First-principles data

- Ba2HgB2O6 in No. 166, external pressure of 5 GPa: DFT (PBE) electron effective mass 0.40 m_e
- Sr2CaF6 in No. 71, external pressure of 5 GPa: DFT (PBEsol) electron effective mass 0.52 m_e